Computed values

Task: estimate the DFT (PBEsol) result for hexagonal Li2 Pt1 (#194).
Answer: density 8.776 g/cm³, mean distance to the nearest neighbour 2.478 Å, lattice constant a 4.257 Å, lattice constant c 5.038 Å and mean distance from the Li site to its first shell of neighbours 2.680 Å

Task: estimate the WC result for rhombohedral C3 Hf4 N1 (#166).
Answer: density of states within about 0.2 eV of the Fermi level 0.152 states/eV per atom

Q: What does DFT (PBE) give for hexagonal As1 Ba1 Li1 (#187)?
A: The lattice constant a is 4.538 Å, the lattice constant c is 4.600 Å, the density is 4.437 g/cm³ and the mean distance to the nearest neighbour is 2.909 Å.

Q: What does MACE-MPA-0 (machine-learned potential) give for Mg3Si2GeP6 (P31m) (remark: without LO-TO splitting)?
A: The highest zone-center phonon is 484 cm⁻¹.

Q: What does AM05 give for orthorhombic Si4 Ta1 Ti1 (#22) (+4.5% axial strain along [100] at fixed cross-section)?
A: The density of states within about 0.2 eV of the Fermi level is 0.264 states/eV per atom.

Task: estimate the DFT (PBE) result for tetragonal F2 H1 In1 (#123) (biaxial ε_∥ = +3%, (001) plane).
Answer: volume 18 Å³ per atom

Q: What does HSEsol give for GeSb2SeTe3 (R3m)?
A: The theoretical band gap is 0.3 eV.

Task: estimate the PBE+D3 result for a two-dimensional crystal of bismuth(III) sulfide (uniaxial ε = +3% along the shortest lattice translation).
Answer: theoretical smallest direct gap 1.404 eV

Q: What does MACE-MPA-0 (machine-learned potential) give for rhombohedral Ga5 N1 P4 (#160)?
A: The elastic constant C44 is 37.20 GPa, the Poisson's ratio (Hill average) is 0.295, the Vickers hardness (empirical estimate) is 5.894 GPa, the longitudinal speed of sound in a polycrystal is 5.616 km/s, the transverse speed of sound in a polycrystal is 3.030 km/s and the elastic Debye temperature is 377.4 K.

Task: estimate the B3LYP result for cubic potassium antimonide (#225) (under 2 GPa pressure).
Answer: theoretical band gap 2.8 eV
When K3Sb (α, P63/mmc) at ambient pressure is measured, the band gap is 1.1 eV.

Q: What does r2SCAN meta-GGA give for a two-dimensional crystal of Mo1 S4 W1 (in-plane uniaxial ε = -1%, ⊥ shortest lattice translation)?
A: The theoretical smallest direct gap is 1.858 eV.

Task: estimate the r2SCAN meta-GGA result for tetragonal Al2 As1 In1 N4 (#111).
Answer: formation energy -0.4 eV per atom

Q: What does DFT (PBE) give for trigonal Al6 C10 Hf3 Zr3 (#156) (under 5 GPa pressure)?
A: The volume is 12 Å³ per atom.

Task: estimate the rSCAN result for tetragonal Pb1 Sb1 (#119).
Answer: volume 31 Å³ per atom

Task: estimate the DFT-LDA result for Ba2SrTi3O9 (P3m1) (remark: doubtful: it includes the strain energy of another functional's geometry).
Answer: formation energy -3.5 eV per atom

Q: What does DFT (PBEsol) give for hexagonal gallium antimonide (#194)?
A: The density of states within about 0.2 eV of the Fermi level is 0.565 states/eV per atom, the mean Fermi velocity is 9.647 10⁵ m/s and the energy relative to the wurtzite structure is 153.0 meV/atom.